Computed values

* product complex of the gas-phase protolysis Ni(CH2CHCH2)Cp + CH3C(O)OH → Ni(CH3C(O)O)Cp + CH3CHCH2, spin singlet: ωB97X-D3(BJ) Ni-C distance (bond that the reaction breaks) 2.03 Å, Ni-C Mayer bond order (bond that the reaction breaks) 1.20, H-O distance (bond that the reaction breaks) 2.60 Å, H-O Mayer bond order (bond that the reaction breaks) 0.00, Ni-O distance (bond that the reaction forms) 1.86 Å, Ni-O Mayer bond order (bond that the reaction forms) 0.68
* the gas-phase protolysis NiCp(NO) + N2H4 → Ni(NH2NH)(NO) + CpH: ωB97X-D3(BJ) (remark: spin-contaminated) Ni-C distance (reacting bond in the first reactant) 2.14 Å, Ni-C Mayer bond order (reacting bond in the first reactant) 1.74, Hirshfeld charge on the Ni in the first reactant 0.17 e
* transition state of the gas-phase protolysis Ni(CH2CHCH2)Cp + (CH3)3CNH2 → Ni((CH3)3CNH)Cp + CH3CHCH2, on the triplet potential energy surface: ωB97X-D3(BJ) Ni-C distance (breaking bond) 2.26 Å, Ni-C Mayer bond order (breaking bond) 0.69, H-N distance (breaking bond) 1.39 Å, H-N Mayer bond order (breaking bond) 0.34, Ni-N distance (forming bond) 1.97 Å, Ni-N Mayer bond order (forming bond) 0.62
* transition state of the gas-phase protolysis Ni(CH2CHCH2)Cp + CH3SH → Ni(CH2CHCH2)(CH3S) + CpH, singlet PES: ωB97X-D3(BJ) Ni-C distance (breaking bond) 2.20 Å, Ni-C Mayer bond order (breaking bond) 0.65, H-S distance (breaking bond) 1.72 Å, H-S Mayer bond order (breaking bond) 0.41, Ni-S distance (forming bond) 2.19 Å, Ni-S Mayer bond order (forming bond) 0.72